Compound & Space group & Case & Functional & Remark & Result \\
\hline
anatase (TiO$_{2}$) & - & point defect As$_{O}$, with the pure elements as reservoirs & r²SCAN with HSE06 band edges & an unsure finite-size correction; not checked against measurements & formation energy with Fermi level in mid gap -0.09 eV; most stable charge with Fermi level in mid gap 7 e \\
breakdown of Mo(CH$_{3}$)I$_{3}$ already adsorbed on molybdenum (110) into MoI$_{3}$* and CH$_{3}$* & - & - & RPBE//rev-vdW-DF2 & DFT didn't follow the whole path; the saddle is mainly another motion than the bond's breaking; further bonds break past the saddle & activation barrier from the adsorbed reactant 0.53 eV \\
amorphous SiO2 with 4.1 OH per nm² & - & loss peak (mostly the bend of OH bonded to Mo and Si) in the infrared difference spectrum (after less before, reacting groups only, field normal to the surface, 20 cm-1 line width) of the step O-H* + O-MoCl4* → (O)2MoCl3* + HCl (earlier: MoCl5 binds at O-H and loses Cl as HCl), 1.5 nm² cell & r²SCAN+rVV10 & such values missed their lab check in r2SCAN+rVV10; one small patch, and a learned potential made the glass; the product may have lower forms & harmonic wavenumber 1229 cm-1 \\
rock salt GaN with Be on 8.33% of the cation sites and O on 8.33% of the anion sites & - & stress-free, one quasi-random Ga44Be4N44O4 cell & r²SCAN+rVV10 & - & effective coordination number of O 4.4; mean bond length of O 2.060 Å \\
gaseous BH2(NMe2)⁺ & - & doublet, cation of: (dimethylamino)borane & ωB97X-D3(BJ) & - & zero-point energy 2.773 eV \\
CH$_{3}$NCH$_{2}$(ads) → CH$_{2}$NCH$_{2}$(ads) + H(ads) on Si-terminated tetragonal WSi$_{2}$(112) & - & - & RPBE//rev-vdW-DF2 & not checked against measurements; the surface itself rearranges & reaction energy (each species adsorbed separately) -0.48 eV \\
α-Al2O3 & R-3c & Zn on Al's site, charge 0, spin 1/2, about C1 symmetry, nucleus: Al with 6 O at 1.85 to 1.96 Å, 1.89 Å from the atom with the most spin & HSE & the isotropic part lacks core polarization & isotropic ²⁷Al hyperfine coupling a -11.4 MHz; axial ²⁷Al hyperfine coupling b (A∥ = a + 2b) 0.48 MHz \\
product complex for the gas-phase abstraction reaction TiCl$_{4}$ + H → TiCl$_{3}$ + HCl & - & doublet & ωB97M-V//ωB97X-D3(BJ) & not checked against measurements & enthalpy at 298 K relative to the separated reactants -120.2 kJ/mol \\
bare C54-TiSi2(001) & - & Al atom (bonded to 3 Cl, and to 2 Si and 2 Ti of the surface) of intact adsorbed AlCl3, coverage 0.64 per nm² & r²SCAN ΔSCF on r²SCAN+rVV10 geometries & not checked against measurements; the thin slab distorts; the surface is metastable, as it has a lower form; at best metastable, as a reacted form is lower; a bond of the surface opens & core-level Al 2p3/2 binding-energy shift (relative to Al bonded to 3 Cl in gaseous AlCl3, after adding the adsorbate-free surface's work function) -4.51 eV; initial-state part of the Al 2p3/2 shift (relative to Al bonded to 3 Cl in gaseous AlCl3, after adding the adsorbate-free surface's work function) -1.08 eV; final-state (screening) part of the Al 2p3/2 shift (relative to Al bonded to 3 Cl in gaseous AlCl3, after adding the adsorbate-free surface's work function) -3.43 eV \\
amorphous InGaZnO4 (cooled at 270 K/ps) & - & Ga atom (bonded to 4 O; 2.76 Å from the defect) at interstitial H (charge -1; as a hydroxyl; nearest metals Zn at 2.4 Å, Ga at 2.4 Å, Ga at 2.8 Å, Ga at 3.4 Å and Ga at 3.6 Å) & LAK on r²SCAN geometries & such values missed their lab check; a learned potential made the glass; metals trap two of the electrons, and in HSE06 such forms are almost never as stable as charge +1; includes a lasting rearrangement of the glass & quadrupole coupling C_Q of ⁷¹Ga -23.9 MHz \\
amorphous In-Zn oxide (In:Zn = 1:1) & - & O atom (bonded to 3 In and 1 Zn at 2.10 to 2.28 Å) (the lower in coupling of 2 such), defect-free, quenched sample 1 & r²SCAN with semicore states & such values missed their lab check; a learned potential made the glass; the sign means little, as η is near 1 & quadrupole coupling C_Q of ¹⁷O -2.19 MHz \\
monoclinic HfO2 & P21/c & interstitial H next to interstitial N, net spin 1 μB at charge -1 and 0 μB at charge -2, in a metastable form at charge -2 & DD-r²SCAN & one charge is never the lowest (negative U); the same atoms are lower as another defect & transition level above valence band (-1/-2) 3.34 eV; transition level below conduction band (-1/-2) 3.24 eV \\
GaSb & F$\bar{4}$3m & Fe on Ga's site at the antiphase boundary on (110), charge 0 & r²SCAN & - & Bader charge of Fe (on the site nearest the fault plane) 0.48 e; distance from Fe to its nearest atom (on the site nearest the fault plane) 2.476 Å; Bader charge of Fe (far from the fault) 0.55 e; distance from Fe to its nearest atom (far from the fault) 2.621 Å; relaxation volume (far from the fault) -1.4 Å³ \\
an extra Li atom in amorphous silicon oxycarbide with 9% C and no H & - & charge +1, mean over cells' lowest sites & r²SCAN & the glass is a bond-switching model & Bader charge of Li 0.92 e; net spin moment 0 μB \\
tetragonal (P42/nmc) ZrO2 with Gd on 6.25% of the cation sites, Ga on 6.25% of the cation sites and compensating vacancies on 3.12% of the O sites & - & stress-free, one quasi-random Zr28Gd2Ga2O62 cell & GGA-PBEsol & not checked against measurements; 4f levels left out & calculated band gap (counting any defect levels) 3.89 eV \\
unsupported 6-cation-layer Hf$_{0.5}$Zr$_{0.5}$O$_{2}$ ($\bar{1}$11) slab cleaved from the monoclinic P21/c phase & - & Hf and Zr in alternate planes, bare, doped with 1 Sr for Hf and 1 O vacancy per 44 Å² cell, dopants in the middle layers & r²SCAN+rVV10 & not checked against measurements; the k-mesh can miss a band edge & ionisation energy (face with the higher vacuum level) 6.84 eV; ionisation energy (face with the lower vacuum level) 6.73 eV; electron affinity (face with the higher vacuum level) 3.29 eV; electron affinity (face with the lower vacuum level) 3.18 eV; calculated band gap (counting any surface states) 3.55 eV \\
isolated neutral Rb–Xe atom pair & - & lowest electronic state found, relative to the separate atoms & scalar-relativistic ωB97M-V & not checked against measurements & interaction energy (0.3 Å apart) 11563.6 eV; interaction energy (0.35 Å apart) 7910.0 eV; interaction energy (0.4 Å apart) 5440.0 eV; interaction energy (0.45 Å apart) 3874.4 eV; interaction energy (0.5 Å apart) 2865.5 eV; interaction energy (0.6 Å apart) 1677.2 eV \\
clean (100) surface of TiN & - & reaction MoO2Cl2 → MoO2Cl* + Cl* at a full inhibitor layer of bis(dimethylamino)dimethylsilane (bound by SiMe2(NMe2)2 → SiC4H12N* + C2H6N*; 1.1 per nm²), less one molecule per cell,, 1.78 nm² cell & optB88-vdW//r²SCAN+rVV10 & not checked against measurements; its electronic state is in doubt & transition-state energy (relative to the separated reactants) -3.86 eV; activation barrier (from the adsorbed state) 0.80 eV; shift of the transition-state energy by the inhibitor (inhibited less uninhibited surface, each at its best site) -0.38 eV; reaction energy (from the separated reactants to the adsorbed products) -4.10 eV \\
Br in place of one Rh atom 3.3 Å below the Si-terminated MnP-type RhSi(011) surface & - & axes b < a < c & r²SCAN+rVV10 on rescaled rev-vdW-DF2 geometries & the same calculation in rev-vdW-DF2 missed its lab check on pure metals; a whole plane shifted sideways, so it may depend on the slab's size; metastable, as a structure with a displaced host atom lies lower & substitution energy (Br taken from gaseous HBr minus ½ H2, Rh returned to solid Rh) 5.23 eV \\
amorphous Si$_{3}$N$_{4}$ surface with 4.3 NH$_{2}$ nm⁻² and 4.3 NH nm⁻² & - & (dimethylamino)dimethyl(3,3,3-trifluoropropyl)silane adsorbed, 1.16 nm² cell & ωB97M-V//r²SCAN+rVV10 & not checked against measurements; one patch of a glass that a learned potential made; the slab has a lower form & molecular adsorption energy (negative if bound) -0.96 eV \\
the reaction Si3H8* → SiH3SiH2* + SiH3* on Ni/Si-terminated NiSi(010) (axes b < a < c) & - & - & harmonic transition-state theory on r²SCAN+rVV10//rev-vdW-DF2 & the same calculation in rev-vdW-DF2 missed its lab check on barriers & log10 of the reaction probability per collision from the gas (300 °C) 0.0 \\
clean W(110) & - & reaction HfCp(NMe2)3 → C11H22HfN3* + H* (by C-H scission; HfCp(NMe2)3 = (cyclopentadienyl)tris(dimethylamido)hafnium) at a full inhibitor layer of diethyl sulfide (bound by Et2S → C2H5S* + C2H5*; 2.7 per nm²), 1.48 nm² cell, gas at 10 Pa & transition-state theory on rev-vdW-DF2//r²SCAN+rVV10 & not checked against measurements; assumes that the H is carried off; the inhibitors move aside, over an unknown barrier; with estimated vibrations & log10 of the net rate per site in s⁻¹, ignoring competing reactions (150 °C) -17.1; log10 of the net rate per site in s⁻¹, ignoring competing reactions (250 °C) -15.2; log10 of the net rate per site in s⁻¹, ignoring competing reactions (350 °C) -13.9 \\
ZrO$_{2}$:B (6.25 cat%) in the monoclinic P21/c phase with compensating V_O on 1.56% of sites & - & stress-free, one quasi-random Zr30B2O63 cell & r²SCAN+rVV10 & - & monoclinic angle 99.0 degrees; volume per cation site 35.08 Å³ \\
zincblende Si$_{0.5}$Ge$_{0.5}$ & - & point defect B$_{i}$, an ordered alloy, charge +1, C3v symmetry, local vibrational mode: the 2nd highest of 3 found about its light atoms, mostly of atoms other than the defect's B, in a phonon gap & r²SCAN & the structure may be metastable in r2SCAN; further local modes may be missing & share of the mode's kinetic energy (on a Si 2.02 Å from the defect's B) 0.53; share of the mode's kinetic energy (on a Ge 2.15 Å from the defect's B) 0.11; share of the mode's kinetic energy (on the defect's B) 0.05; share of the mode's kinetic energy (on a Ge 2.34 Å from the defect's B, the highest in share of 3 such) 0.04; share of the mode's kinetic energy (on a Ge 2.34 Å from the defect's B, the 2nd highest in share of 3 such) 0.04; share of the mode's kinetic energy (on a Ge 2.34 Å from the defect's B, the 3rd highest in share of 3 such) 0.04 \\